Task: estimate the PET-OMat-S (machine-learned potential) result for EuC2 in No. 139 (ε_biax = +3% in the (001) plane).
Answer: lowest zone-centre optic mode frequency (negative when imaginary) 191.2 cm^-1